We ran r²SCAN on N on O's site in rutile SnO2 (P42/mnm) (net spin 0 μB at charge +5 and 1 μB at charge +4) (remark: it has rearranged away from the named sites; the same atoms are lower as another defect; an unsure charge correction; one charge would lose its carrier to a band; the carrier changes its orbital on the way; from an extrapolated curve; such barriers missed their lab check, and real ones can be far lower) and found that its classical electron-capture energy barrier from the crossing of the configuration-coordinate curves, initial charge +5 is 0.13 eV, its Marcus activation energy for electron capture by the defect in charge state +5 is 0.19 eV and its Marcus hole-capture barrier, q = +4 is 0.67 eV.

When interstitial F next to interstitial O in diamond cubic Si (Fd-3m) (net spin 1 μB at charge 0 and 0 μB at charge -1, in a metastable form at charge 0) is calculated with r²SCAN (remark: one charge is never the lowest (negative U); such barriers missed their lab check, and real ones can be far lower), the classical electron-capture energy barrier from the crossing of the configuration-coordinate curves, initial charge 0 is 0.09 eV.

We ran r²SCAN on the C–H complex (C_O–H_i) in bixbyite In2O3 (#206) (spin state with total moment 0 μB for defect charge +3 and 1 μB for defect charge +2, metastable form of the defect at charge +3) (remark: it has rearranged away from the named sites; one charge is never the lowest (negative U); the host also self-traps holes; such barriers missed their lab check, and real ones can be far lower) and found that its classical hole capture barrier at charge +2 from the configuration coordinate diagram is 0.06 eV.

When F on C's site next to a vacancy of C in 4H-SiC (P63mc) (on the hexagonal site of C and the quasi-cubic site of C, net spin 0 μB at charge +1 and 1 μB at charge 0, in a metastable form at charge 0) is calculated with r²SCAN (remark: it has rearranged away from the named sites; from an extrapolated curve; such barriers missed their lab check, and real ones can be far lower), the classical electron-capture energy barrier from the crossing of the configuration-coordinate curves, initial charge +1 is 0.04 eV.

When a P dopant on an O site (PO) in B4 ZnO (total magnetic moment 0 μB for q = +7 and 1 μB for q = +6) is calculated with HSE06 (remark: it has rearranged away from the named sites; the same atoms are lower as another defect; an unsure charge correction; one vibration describes it poorly; such barriers missed their lab check, and real ones can be far lower), the classical hole capture barrier at charge +6 from the configuration coordinate diagram is 0.37 eV.

When Li on Ga's site next to interstitial F in wurtzite GaN (P63mc) (net spin 0 μB at charge -1 and 1 μB at charge -2) is calculated with HISS (remark: a lower electronic state was found; one vibration describes it poorly; such barriers missed their lab check, and real ones can be far lower), the classical electron-capture energy barrier from the crossing of the configuration-coordinate curves, initial charge -1 is 0.55 eV and the classical hole capture barrier at charge -2 from the configuration coordinate diagram is 0.03 eV.

When a Sr dopant on a Zr site (SrZr) in monoclinic ZrO2 (spin state with total moment 0 μB for defect charge 0 and 1 μB for defect charge -1, metastable form of the defect at charge 0) is calculated with HSE06 (remark: one charge is never the lowest (negative U); the carrier changes its orbital on the way; from an extrapolated curve; such barriers missed their lab check, and real ones can be far lower), the classical electron-capture energy barrier from the crossing of the configuration-coordinate curves, initial charge 0 is 0.00 eV and the Marcus activation energy for electron capture by the defect in charge state 0 is 0.04 eV.

When a Sb dopant on a Hf site (SbHf) in ZrHfO4 (#7) (spin state with total moment 1 μB for defect charge -2 and 0 μB for defect charge -3, metastable form of the defect at charge -3) is calculated with HISS (remark: one charge is never the lowest (negative U); the same atoms are lower as another defect; such barriers missed their lab check, and real ones can be far lower), the classical electron-capture energy barrier from the crossing of the configuration-coordinate curves, initial charge -2 is 0.15 eV.

When the P–Sb complex (PGe–SbGe) in diamond-cubic Ge (#227) (total magnetic moment 0 μB for q = +2 and 1 μB for q = +1) is calculated with HISS (remark: one charge is never the lowest (negative U); the pair isn't bound at some charges; from an extrapolated curve; such barriers missed their lab check, and real ones can be far lower), the classical electron-capture energy barrier from the crossing of the configuration-coordinate curves, initial charge +2 is 0.08 eV, the Marcus activation energy for electron capture by the defect in charge state +2 is 0.02 eV and the Marcus hole-capture barrier, q = +1 is 0.12 eV.

We ran r²SCAN on the Zn–vacancy complex (ZnGa–VGa) in ZnGaInO4 (#10) (ordered cations, spin moment of 0 μB in the -2 charge state and 1 μB in the -3 charge state, with the -2 state in a metastable geometry) (remark: one charge is never the lowest (negative U); may be a broken-symmetry spin state; the pair isn't bound at some charges; such barriers missed their lab check, and real ones can be far lower) and found that its classical electron-capture energy barrier from the crossing of the configuration-coordinate curves, initial charge -2 is 0.12 eV, its Marcus activation energy for electron capture by the defect in charge state -2 is 0.13 eV and its Marcus hole-capture barrier, q = -3 is 0.14 eV.

When the S–vacancy complex (SO–VO) in monoclinic Ga2O3 (first O site 3-coordinate by Ga, mean 1.91 Å, second O site 3-coordinate by Ga, mean 1.87 Å, spin-only moments 1 μB (charge +1) and 0 μB (charge 0), charge +1 in a higher-lying local minimum) is calculated with DD-r2SCAN (remark: one charge is never the lowest (negative U); the host also self-traps holes; from an extrapolated curve; such barriers missed their lab check, and real ones can be far lower), the classical hole capture barrier at charge 0 from the configuration coordinate diagram is 0.88 eV.

When In on P's site in zinc-blende InP (F-43m) (net spin 1 μB at charge -1 and 0 μB at charge -2) is calculated with DD-r2SCAN (remark: from an extrapolated curve; such barriers missed their lab check, and real ones can be far lower), the classical hole capture barrier at charge -2 from the configuration coordinate diagram is 2.28 eV.

When an Ag dopant on a Si site (AgSi) in zinc-blende SiGe (chemically ordered alloy, total spin moment of 2 μ_B in the +1 charge state and 1 μ_B in the 0 charge state) is calculated with r²SCAN (remark: the spin is unsure; such barriers missed their lab check, and real ones can be far lower), the classical hole capture barrier at charge 0 from the configuration coordinate diagram is 0.00 eV and the Marcus hole-capture barrier, q = 0 is 0.00 eV.

When the S–Zr complex (SO–ZrSi) in α-quartz SiO2 (#154) (spin state with total moment 1 μB for defect charge +3 and 0 μB for defect charge +2, metastable form of the defect at charge +3) is calculated with DD-r2SCAN (remark: it has rearranged away from the named sites; an unsure charge correction; such barriers missed their lab check, and real ones can be far lower), the classical hole capture barrier at charge +2 from the configuration coordinate diagram is 0.01 eV and the Marcus hole-capture barrier, q = +2 is 0.00 eV.

We ran HISS on a Ni dopant on an Y site (NiY) in cubic Y2O3 (#206) (6-fold O-coordinated Y site, mean distance 2.28 Å, total magnetic moment 1 μB for q = -2 and 0 μB for q = -3, metastable configuration for q = -2) (remark: it has rearranged away from the named sites; a lower electronic state was found; such barriers missed their lab check, and real ones can be far lower) and found that its classical electron-capture energy barrier from the crossing of the configuration-coordinate curves, initial charge -2 is 0.21 eV and its Marcus activation energy for electron capture by the defect in charge state -2 is 0.20 eV.

When interstitial H in α-quartz GeO2 (P3121) (net spin 1 μB at charge 0 and 0 μB at charge -1) is calculated with HSE06 (remark: one charge is never the lowest (negative U); one vibration describes it poorly; from an extrapolated curve; such barriers missed their lab check, and real ones can be far lower), the classical hole capture barrier at charge -1 from the configuration coordinate diagram is 1.09 eV.

When the Ti–H complex (Ti_Hf–H_i) in m-HfO2 (total magnetic moment 1 μB for q = -2 and 2 μB for q = -3) is calculated with HSE06 (remark: the pair isn't bound at some charges; such barriers missed their lab check, and real ones can be far lower), the classical electron-capture energy barrier from the crossing of the configuration-coordinate curves, initial charge -2 is 0.15 eV.

When interstitial P (P_i) in 3C-GaP (spin state with total moment 0 μB for defect charge +1 and 1 μB for defect charge 0, metastable form of the defect at charge 0) is calculated with HISS (remark: the carrier changes its orbital on the way; from an extrapolated curve; such barriers missed their lab check, and real ones can be far lower), the classical hole capture barrier at charge 0 from the configuration coordinate diagram is 1.64 eV.

We ran r²SCAN on O on N's site next to interstitial H in wurtzite AlN (P63mc) (net spin 0 μB at charge +2 and 1 μB at charge +1, in a metastable form at charge +2) (remark: one charge is never the lowest (negative U); the pair isn't bound at some charges; the carrier changes its orbital on the way; one vibration describes it poorly; such barriers missed their lab check, and real ones can be far lower) and found that its classical hole capture barrier at charge +1 from the configuration coordinate diagram is 0.12 eV.

When the P–O complex (P_Si–O_i) in β-Si3N4 (spin state with total moment 1 μB for defect charge -2 and 0 μB for defect charge -3, metastable form of the defect at charge -2) is calculated with HISS (remark: it has rearranged away from the named sites; one charge is never the lowest (negative U); such barriers missed their lab check, and real ones can be far lower), the classical electron-capture energy barrier from the crossing of the configuration-coordinate curves, initial charge -2 is 0.28 eV, the Marcus activation energy for electron capture by the defect in charge state -2 is 0.38 eV and the Marcus hole-capture barrier, q = -3 is 1.02 eV.

When Hf on La's site in hexagonal La2O3 (P-3m1) (net spin 1 μB at charge 0 and 0 μB at charge -1, in a metastable form at charge 0) is calculated with DD-r2SCAN (remark: one charge is never the lowest (negative U); such barriers missed their lab check, and real ones can be far lower), the classical electron-capture energy barrier from the crossing of the configuration-coordinate curves, initial charge 0 is 0.00 eV and the Marcus activation energy for electron capture by the defect in charge state 0 is 0.01 eV.

We ran r²SCAN on a Cu dopant on a Ti site (CuTi) in rutile TiO2 (total magnetic moment 1 μB for q = -2 and 0 μB for q = -3) (remark: depends on the cell's size; the host also self-traps holes; from an extrapolated curve; such barriers missed their lab check, and real ones can be far lower) and found that its classical hole capture barrier at charge -3 from the configuration coordinate diagram is 0.54 eV.

We ran HSE06 on Pt on Ti's site in tetragonal SrTiO3 (I4/mcm) (net spin 0 μB at charge 0 and 1 μB at charge -1) (remark: depends on the cell's size; may include a distortion of the host itself; from an extrapolated curve; such barriers missed their lab check, and real ones can be far lower) and found that its classical electron-capture energy barrier from the crossing of the configuration-coordinate curves, initial charge 0 is 0.31 eV, its Marcus activation energy for electron capture by the defect in charge state 0 is 0.30 eV and its Marcus hole-capture barrier, q = -1 is 0.65 eV.

When an Os dopant on a Mg site (OsMg) in MgO (#225) (total magnetic moment 1 μB for q = +1 and 0 μB for q = 0) is calculated with DD-r2SCAN (remark: the carrier changes its orbital on the way; such barriers missed their lab check, and real ones can be far lower), the classical electron-capture energy barrier from the crossing of the configuration-coordinate curves, initial charge +1 is 1.49 eV, the Marcus activation energy for electron capture by the defect in charge state +1 is 1.48 eV and the Marcus hole-capture barrier, q = 0 is 2.29 eV.

We ran HISS on an interstitial N atom (N_i) in sapphire (Al2O3) (total magnetic moment 2 μB for q = +1 and 1 μB for q = 0) (remark: the same atoms are lower as another defect; one vibration describes it poorly; such barriers missed their lab check, and real ones can be far lower) and found that its classical hole capture barrier at charge 0 from the configuration coordinate diagram is 0.54 eV and its Marcus hole-capture barrier, q = 0 is 0.11 eV.

We ran HISS on an interstitial H atom (H_i) in rhombohedral AlLaO3 (#167) (total magnetic moment 1 μB for q = 0 and 0 μB for q = -1) (remark: one charge is never the lowest (negative U); one vibration describes it poorly; from an extrapolated curve; such barriers missed their lab check, and real ones can be far lower) and found that its classical electron-capture energy barrier from the crossing of the configuration-coordinate curves, initial charge 0 is 0.00 eV.